| Formula | Space group | Functional | Remark | Frequency of the lowest Γ-point optical mode (negative values denote imaginary frequencies) [cm^-1] |
|---|---|---|---|---|
| Al$_4$Ni$_3$Ru | P4/mmm | PBEsol | - | 156.7 |
| CdCs$_4$Sn$_2$Zn | C2/m | r²SCAN | - | 30.22 |
| CrNiPd$_6$ | P4/mmm | MACE-MPA-0 (machine-learned potential) | not the ground state | 64.48 |
| Ir$_2$Pb | Pnma | PBEsol | - | 50.25 |
| Br$_8$CdCu$_4$Hg | Amm2 | GFN1-xTB (tight binding) | - | 30.00 |
| PdNi2AuIn2 | Cmmm | PET-OMat-S (machine-learned potential) | - | 40.97 |
| Ti6RhCu | I4/mmm | PET-MAD-S 1.6 (machine-learned potential) | - | 90.34 |
| AsMnNb | P$\bar{6}$2m | SevenNet-0 (machine-learned potential) | not the ground state | 83.89 |
| LiBa2CuO4 | P4/mmm | MACE-MPA-0 (machine-learned potential) | - | 43.19 |
| GaMnSi | Pnma | MACE-MPA-0 (machine-learned potential) | - | 112.3 |
| LiSbSe$_4$Zn$_2$ | I$\bar{4}$2m | MACE-MPA-0 (machine-learned potential) | - | 48.62 |
| CsLaS2 | P63/mmc | MACE-MPA-0 (machine-learned potential) | - | 34.52 |